With r²SCAN, we obtain for diffusion of W along the (11-21)[1-100] symmetric tilt GB in hcp Ru (remark: this method missed its lab check) a migration barrier of the W_Ru–V_Ru complex in the [1-100] direction of 1.53 eV and a migration barrier of the W_Ru–V_Ru complex in the [11-2-6] direction of 1.53 eV.